Simulation summary

Task: estimate the PBEsol+D3(BJ) result for Al₃InAsSb₃ (R3m, #160) (remark: doubtful: it includes the strain energy of another functional's geometry).
Answer: formation energy per atom -0.04 eV/atom

Task: estimate the r2SCAN result for Ga₂AlLa₃Mg₃Si₃ (C2, #5).
Answer: formation energy per atom -0.45 eV/atom

Q: What does PBEsol give for MgAg5 (F-43m)?
A: The K0 is 94 GPa.

Task: estimate the rVV10 result for CdCrSn (P4/nmm).
Answer: formation energy per atom 0.28 eV/atom